Computed values

* a-InGaZnO (In:Ga:Zn = 1:1:2), Ga atom (bonded to 4 O at 1.85 to 1.87 Å), defect-free, melt-quenched sample 7: HSE06 on r²SCAN geometries (remark: such values missed their lab check; a learned potential made the glass) quadrupole coupling C_Q of ⁷¹Ga -6.6 MHz
* a-InGaZnO (In:Ga:Zn = 2:3:1), Ga atom (bonded to 5 O; 3.47 Å from the defect) at interstitial H (charge +1; as a hydroxyl; nearest metals Ga at 2.6 Å, Ga at 2.6 Å, In at 2.7 Å, Zn at 2.8 Å and Ga at 2.8 Å): LAK on r²SCAN geometries (remark: such values missed their lab check; a learned potential made the glass; includes a lasting rearrangement of the glass) quadrupole coupling C_Q of ⁷¹Ga -14.9 MHz
* amorphous In-Ga-Zn oxide (In:Ga:Zn = 1:3:6), Ga atom (bonded to 4 O; 2.78 Å from the defect) at an O vacancy (charge +2; the missing O was bonded to 1 Ga and 2 Zn; nearest metals Zn at 1.8 Å, Ga at 2.4 Å, Zn at 2.5 Å, Zn at 2.7 Å and Ga at 2.8 Å): LAK on r²SCAN geometries (remark: such values missed their lab check; a learned potential made the glass; includes a lasting rearrangement of the glass) quadrupole coupling C_Q of ⁷¹Ga 11.8 MHz
* amorphous Ga2O3, Ga atom (neighbours O at 1.87, 1.92, 1.94 and 2.09 Å; H at 1.78 Å; nearest metal Ga at 2.91 Å; 1.78 Å from the defect) at an O vacancy holding one H (charge +1; as H on metal; the missing O was bonded to 3 Ga; nearest metals Ga at 1.8 Å, Ga at 2.2 Å, Ga at 2.3 Å, Ga at 3.1 Å and Ga at 3.6 Å): DFT (r2SCAN) (remark: such values missed their lab check; a learned potential made the glass) quadrupole coupling C_Q of ⁷¹Ga -15.3 MHz, field-gradient asymmetry η 0.40
* amorphous GaZnO_x (Ga/Zn = 5/1), Ga atom (bonded to 4 O at 1.80 to 1.87 Å) (the lower in coupling of 2 such), defect-free, melt-quenched sample 3: HSE06 on r²SCAN geometries (remark: such values missed their lab check; a learned potential made the glass) quadrupole coupling C_Q of ⁷¹Ga -12.7 MHz
* amorphous GaZnO_x (Ga/Zn = 2/1), Ga atom (bonded to 4 O; 2.75 Å from the defect) at interstitial H (charge +1; as a hydroxyl; nearest metals Ga at 2.5 Å, Ga at 2.6 Å, Ga at 2.7 Å, Zn at 2.9 Å and Ga at 2.9 Å): HSE06 on r²SCAN geometries (remark: such values missed their lab check; a learned potential made the glass; includes a lasting rearrangement of the glass) quadrupole coupling C_Q of ⁷¹Ga 7.4 MHz
* amorphous InGaO_x (In/Ga = 3/1), Ga atom (bonded to 5 O at 1.84 to 2.25 Å), defect-free, melt-quenched sample 8: DFT (r2SCAN) (remark: such values missed their lab check; a learned potential made the glass) quadrupole coupling C_Q of ⁷¹Ga -21.2 MHz, field-gradient asymmetry η 0.74
* amorphous In-Ga oxide (In:Ga = 1:5), Ga atom (bonded to 4 O; 2.07 Å from the defect) at an O vacancy holding one H (charge +1; as H on metal; the missing O was bonded to 3 Ga; nearest metals Ga at 1.9 Å, Ga at 2.1 Å, Ga at 2.4 Å, Ga at 3.4 Å and Ga at 3.6 Å): DFT (r2SCAN) (remark: such values missed their lab check; a learned potential made the glass; includes a lasting rearrangement of the glass) quadrupole coupling C_Q of ⁷¹Ga 14.6 MHz, field-gradient asymmetry η 0.73
* amorphous In-Ga-Zn oxide (In:Ga:Zn = 1:4:1), Ga atom (with a share of the trapped electrons; neighbours O at 1.83, 1.98 and 2.03 Å; nearest metal In at 2.71 Å; 1.55 Å from the defect) at an O vacancy (charge 0; the missing O was bonded to 1 In and 2 Ga; nearest metals In at 1.2 Å, Ga at 1.6 Å, Ga at 3.2 Å, Ga at 3.3 Å and Ga at 3.4 Å): LAK on r²SCAN geometries (remark: such values missed their lab check; a learned potential made the glass; includes a lasting rearrangement of the glass) quadrupole coupling C_Q of ⁷¹Ga -29.3 MHz, field-gradient asymmetry η 0.65
* amorphous InGaO_x (In/Ga = 1/1), Ga atom (bonded to 4 O; 2.94 Å from the defect) at an O vacancy with one H 4.3 Å away (charge -1; as H on metal; the missing O was bonded to 1 In and 2 Ga; the metals nearest to the vacant site are Ga at 1.6 Å, Ga at 1.7 Å, In at 1.8 Å, Ga at 2.7 Å and Ga at 4.2 Å): DFT (r2SCAN) (remark: such values missed their lab check; a learned potential made the glass; metals trap two of the electrons, and in HSE06 such forms are almost never as stable as charge +1) quadrupole coupling C_Q of ⁷¹Ga 9.7 MHz, field-gradient asymmetry η 0.31
* a-InGaZnO (In:Ga:Zn = 3:2:1), Ga atom (bonded to 4 O; 3.93 Å from the defect) at interstitial H (charge +1; as a hydroxyl; nearest metals Ga at 2.3 Å, Zn at 2.5 Å, Ga at 2.7 Å, In at 2.7 Å and Ga at 3.0 Å): DFT (r2SCAN) (remark: such values missed their lab check; a learned potential made the glass) quadrupole coupling C_Q of ⁷¹Ga -18.0 MHz, field-gradient asymmetry η 0.19
* amorphous InGaZnO4 of low density (5.24 g/cm³), Ga atom (with a share of the trapped electrons; neighbours O at 1.85, 1.93 and 1.98 Å; nearest metal Ga at 2.55 Å; 1.46 Å from the defect) at an O vacancy (charge 0; the missing O was bonded to 2 Ga and 1 Zn; nearest metals Ga at 1.3 Å, Ga at 1.5 Å, Zn at 3.1 Å, Ga at 3.9 Å and In at 3.9 Å): DFT (r2SCAN) (remark: such values missed their lab check; a learned potential made the glass) quadrupole coupling C_Q of ⁷¹Ga -26.6 MHz, field-gradient asymmetry η 0.65
* a-InGaZnO (In:Ga:Zn = 4:1:1), Ga atom (bonded to 5 O; 3.79 Å from the defect) at an O vacancy with one H 3.5 Å away (charge -1; as H on metal; the missing O was bonded to 2 In and 1 Ga; the metals nearest to the vacant site are In at 1.7 Å, In at 1.8 Å, In at 2.1 Å, In at 3.0 Å and In at 3.6 Å): LAK on r²SCAN geometries (remark: such values missed their lab check; a learned potential made the glass; it may ionize in a larger cell; metals trap two of the electrons, and in HSE06 such forms are almost never as stable as charge +1) quadrupole coupling C_Q of ⁷¹Ga -6.6 MHz
* amorphous InGaO_x (In/Ga = 2/1), Ga atom (bonded to 5 O; to 4 O without the defect; 3.33 Å from the defect) at an O vacancy (charge +2; the missing O was bonded to 3 In; nearest metals In at 1.8 Å, In at 2.1 Å, In at 2.5 Å, In at 3.3 Å and Ga at 3.3 Å): HSE06 on r²SCAN geometries (remark: such values missed their lab check; a learned potential made the glass; includes a lasting rearrangement of the glass) quadrupole coupling C_Q of ⁷¹Ga -15.8 MHz
* a-InGaZnO (In:Ga:Zn = 2:1:3), Ga atom (bonded to 4 O; 2.91 Å from the defect) at an O vacancy holding one H (charge -1; as H on metal; the missing O was bonded to 2 In and 2 Zn; nearest metals In at 1.4 Å, In at 2.3 Å, Zn at 2.4 Å, Zn at 3.1 Å and Zn at 3.1 Å): HSE06 on r²SCAN geometries (remark: such values missed their lab check; a learned potential made the glass; it may ionize in a larger cell; metals trap two of the electrons, and in HSE06 such forms are almost never as stable as charge +1) quadrupole coupling C_Q of ⁷¹Ga 20.2 MHz
* amorphous InGaO_x (In/Ga = 1/2), Ga atom (bonded to 4 O at 1.83 to 1.89 Å), defect-free, melt-quenched sample 4: HSE06 on r²SCAN geometries (remark: such values missed their lab check; a learned potential made the glass) quadrupole coupling C_Q of ⁷¹Ga -19.5 MHz
* a-InGaZnO (In:Ga:Zn = 3:1:1), Ga atom (bonded to 6 O at 1.90 to 2.17 Å), defect-free, melt-quenched sample 5: HSE06 on r²SCAN geometries (remark: such values missed their lab check; a learned potential made the glass) quadrupole coupling C_Q of ⁷¹Ga 7.4 MHz
* a-InGaZnO (In:Ga:Zn = 5:1:6), Ga atom (bonded to 4 O; 3.25 Å from the defect) at an O vacancy with one H 2.7 Å away (charge -1; as H on metal; the missing O was bonded to 2 In and 2 Zn; the metals nearest to the vacant site are In at 1.7 Å, Zn at 1.9 Å, In at 2.0 Å, Zn at 2.7 Å and Ga at 3.6 Å): DFT (r2SCAN) (remark: such values missed their lab check; a learned potential made the glass; it may ionize in a larger cell; metals trap two of the electrons, and in HSE06 such forms are almost never as stable as charge +1; the sign means little, as η is near 1) quadrupole coupling C_Q of ⁷¹Ga 20.6 MHz, field-gradient asymmetry η 0.91
* a-InGaZnO (In:Ga:Zn = 1:2:1), Ga atom (with a share of the trapped electrons; neighbours O at 1.85, 1.88 and 1.89 Å; nearest metal Ga at 2.47 Å; 1.59 Å from the defect) at an O vacancy (charge 0; the missing O was bonded to 1 In and 2 Ga; nearest metals Ga at 1.6 Å, Ga at 1.6 Å, In at 2.9 Å, Ga at 3.1 Å and Zn at 3.1 Å): LAK on r²SCAN geometries (remark: such values missed their lab check; a learned potential made the glass) quadrupole coupling C_Q of ⁷¹Ga -16.4 MHz, field-gradient asymmetry η 0.18
* a-InGaZnO (In:Ga:Zn = 2:1:1), Ga atom (bonded to 4 O at 1.81 to 1.95 Å) (the higher in coupling of 2 such), defect-free, melt-quenched sample 8: DFT (r2SCAN) (remark: such values missed their lab check; a learned potential made the glass) quadrupole coupling C_Q of ⁷¹Ga 22.8 MHz, field-gradient asymmetry η 0.72
* amorphous GaZnO_x (Ga/Zn = 1/5), Ga atom (bonded to 4 O; 3.50 Å from the defect) at interstitial H (charge -1; as H on metal; nearest metals Zn at 1.6 Å, Zn at 1.8 Å, Zn at 3.1 Å, Zn at 3.2 Å and Ga at 3.3 Å): LAK on r²SCAN geometries (remark: such values missed their lab check; a learned potential made the glass; usually not the lowest form at this charge) quadrupole coupling C_Q of ⁷¹Ga -9.9 MHz
* amorphous GaZnO_x (Ga/Zn = 1/1), Ga atom (bonded to 6 O; 2.95 Å from the defect) at interstitial H (charge -1; as H on metal; nearest metals Ga at 1.6 Å, Zn at 2.1 Å, Ga at 2.9 Å, Zn at 3.0 Å and Zn at 3.3 Å): DFT (r2SCAN) (remark: such values missed their lab check; a learned potential made the glass; usually not the lowest form at this charge) quadrupole coupling C_Q of ⁷¹Ga 13.5 MHz, field-gradient asymmetry η 0.46
* a-InGaZnO (In:Ga:Zn = 1:3:2), Ga atom (bonded to 5 O; 3.41 Å from the defect) at an O vacancy holding one H (charge +1; as H on metal; the missing O was bonded to 1 Ga and 3 Zn; nearest metals Zn at 1.9 Å, Zn at 1.9 Å, Ga at 2.4 Å, Zn at 3.0 Å and Ga at 3.4 Å): LAK on r²SCAN geometries (remark: such values missed their lab check; a learned potential made the glass) quadrupole coupling C_Q of ⁷¹Ga -8.7 MHz
* a-InGaZnO (In:Ga:Zn = 2:1:2), Ga atom (bonded to 5 O at 1.87 to 2.01 Å), defect-free, melt-quenched sample 7: DFT (r2SCAN) (remark: such values missed their lab check; a learned potential made the glass) quadrupole coupling C_Q of ⁷¹Ga 12.0 MHz, field-gradient asymmetry η 0.84